First-principles data

1. MgZn7Se2Te6 in Cm, B substituting for Zn (site 6 of 7), 1 in 14: r2SCAN energy of substitution 3.89 eV
2. half-Heusler TiNiSb, (110)-oriented surface, 10.4 Å thick layer: HSE06 calculated electronic band gap 0.00 eV
3. NaLiMnBr2Cl2 in Pm: MACE-MPA-0 (machine-learned potential) incompressibility 19 GPa
4. K2PdF4 in P4/mmm: DD-PBE0 calculated HOMO-LUMO gap 6.893 eV
5. La3ScAl4O12 in Im-3m: r2SCAN (remark: doubtful) harmonic average of the effective mass of holes over crystal directions 0.846 m0
6. CuSO4 in P21/m, sheet, 3 layers: rev-vdW-DF2 (remark: not the ground state) maximum spin magnetic moment on a single atom 0.584 μ_B
7. Ca3Ni8In in R3m: PBEsol formation energy from the elements -0.20 eV atom⁻¹
8. InGa2P3 in P2: DD-PBE0 calculated largest spacing between adjacent energy levels near the Fermi level 1.782 eV, calculated HOMO-LUMO gap 1.782 eV
9. Fe3CoPtNi in P4mm: PET-OMat-S (machine-learned potential) frequency of the lowest Γ-point optical mode (negative values denote imaginary frequencies) 79.85 cm⁻¹
10. CuO2 in R-3m, 2D form, thickness of 2 layers: LDA+U calculated electronic band gap 0.00 eV
11. V8Pt in I4/mmm, (101) surface, 11.4 Å film: HSE06 work function 3.75 eV
12. HfPtSi in Pnma, tin on the platinum site, site fraction 1/8: HSE06 calculated HOMO-LUMO gap 0.000 eV
13. Y10Ga3Bi3 in P-62m, neutral yttrium monovacancy (next to 2 Bi, 3 Ga and 10 Y), 32-atom supercell: r2SCAN average outward displacement of the defect's nearest neighbors -0.003 Å, largest displacement of a host atom 0.188 Å
14. RbNa2Au3Bi2 in R-3m: PBEsol cell volume per atom 27.0 Å^3/atom
15. CoIn5 in I4/mcm, (100)-oriented surface, 6.9 Å thick layer: r2SCAN (remark: doubtful: it includes the strain energy of another functional's geometry) surface energy 0.57 J/m2
16. BaCaCuBiO5 in P4mm, nitrogen on the oxygen site (4-fold site), site fraction 1/20: r2SCAN energy of substitution 3.93 eV
17. In2BP3 in I-4m2, (100) surface, 7.5 Å film: sX-LDA (remark: doubtful: it includes the strain energy of another functional's geometry) surface energy 0.64 J/m2
18. AuSn4, (010) thin film, approximately 12 Å thick: HISS work function 4.21 eV
19. Sc4RuCo in I422: r2SCAN formation energy from the elements -0.32 eV atom⁻¹
20. CoPt5, (110) thin film, parent-cubic {100} orientation, with a thickness of about 8 Å: r2SCAN magnetic moment 0.55 μB per atom
21. MnAl in Pm-3m, lithium on the manganese site, site fraction 1/16: PBEsol unit-cell edge length a 2.920 Å, doped-site bond distance d_avg, averaged over the 8 nearest neighbours 2.555 Å, change in average atomic volume 0.660 %
22. Ga2AlN2P in P3m1: LDA DOS within ~0.4 eV of EF 0.088 states/eV per atom
23. W3SnS7Se in P3m1, bismuth on the sulfur site (site 7 of 7), site fraction 1/21: rev-vdW-DF2 DOS within ~0.4 eV of EF 0.219 states/eV per atom
24. Ta3C2 in R-3m, scandium on the tantalum site (6-fold site), site fraction 1/21: r2SCAN+D3(BJ)-ATM DOS within ~0.4 eV of EF 0.284 states/eV per atom